intermetallic BaMgIn2Al [No. 119] by r²SCAN → real part of the dielectric function at 633 nm -0.16, imaginary part of the dielectric constant at a wavelength of 633 nm 26
PdPO4·H2O [No. 15] by r²SCAN → electron band mass 4.40 mₑ
Mo3PtGaN [P213] by r²SCAN → interband contribution to ε2 at 3 eV 19, interband contribution to ε2 at 5 eV 13
quadruple perovskite CaCu3Fe4O12 [No. 204] by r²SCAN+U → mean Bader atomic volume of calcium 11.0 Å3, mean Bader atomic volume of copper 8.9 Å3, mean Bader atomic volume of iron 7.1 Å3, mean Bader atomic volume of oxygen 11.0 Å3
intermetallic Mg4Ag2In3 [No. 2] by r²SCAN → reflectance at 450 nm 82 %, reflectance at 550 nm 81 %, reflectance at 633 nm 78 %, reflectance at 650 nm 78 %
BrF2Rb [No. 166] by r²SCAN shifted to the HSE06 gap → direct-transition absorption onset at α = 1 × 10⁴ cm⁻¹ 6.90 eV, calculated excess of the optical onset over the energy gap 2.29 eV, direct-transition absorption onset at α = 10 × 10⁴ cm⁻¹ 7.00 eV, coefficient of direct absorption for 589 nm light 0.00 per μm, η_max of an ideal 0.5 μm thick solar cell (direct transitions only) 0.0 %
strontium molybdenum oxide (Sr3MoO6) [No. 1] by r²SCAN → avg. Bader charge (Sr) 1.61 e, avg. Bader charge (Mo) 2.86 e, avg. Bader charge (O) -1.28 e
Na3MnNp2N6 [C2/m] by r²SCAN → ΔHf -0.88 eV per atom
Sr3Ca3Ag4 [Amm2] by r²SCAN → volume-normalized absorption cross section of a small nanosphere in water (400–700 nm) 49 μm²/μm³, volume-normalized absorption cross section of a small nanosphere in water (700–1350 nm) 5.0 μm²/μm³
calcium gallium aluminum silicide (Ca5GaAl4Si5) [No. 187] by r²SCAN → intraband plasma frequency 3.58 eV, rms band velocity at the Fermi level 5.16 ×10⁵ m/s, λ × ρ0 21.4 ×10⁻¹⁶ Ω m², minimum plasma frequency 2.31 eV, ħω_p (max) 4.07 eV, figure of merit ρλ along the optimal transport axis 17.4 ×10⁻¹⁶ Ω m²
suolunite (Ca2Si2O5(OH)2·H2O) by r²SCAN shifted to the HSE06 gap → long-wavelength index of refraction 1.61, optical dielectric constant 2.61, index of refraction at 589 nm 1.63, birefringence Δn at long wavelengths 0.010, double refraction for 589 nm light 0.011, Abbe number 73 [expt.: refractive index = 1.62 (suolunite, at 589 nm, middle principal value)]
intermetallic Sr12Ag6In [No. 204] by r²SCAN → dNN(Ag–Ag) 2.77 Å, minimum Sr–Ag interatomic distance 3.18 Å, minimum Sr–In interatomic distance 3.90 Å
ZrTiO4 (zirconium titanate) [No. 109] by r²SCAN → m* of holes parallel to the (001) plane 1.8 mₑ, hole effective mass along the c axis 2.6 mₑ
lithium cerium uranium nitride (Li6CeU2N6) [No. 147] by r²SCAN → resistivity × MFP, worst axis 253 ×10⁻¹⁶ Ω m², current spin polarization 100 %
yttrium iridium aluminum boride (YIr2AlB) [No. 63] by r²SCAN → cell volume per atom 16.2 Å³ per atom
strontium iron palladium oxide (Sr2FePdO6) [No. 148] by r²SCAN+U → orbital-resolved DOS at EF for Sr 4d (eV⁻¹ per Sr atom) 0.057, orbital-resolved DOS at EF for Fe 3d (eV⁻¹ per Fe atom) 0.12, orbital-resolved DOS at EF for Pd 4d (eV⁻¹ per Pd atom) 0.97, orbital-resolved DOS at EF for O 2p (eV⁻¹ per O atom) 0.53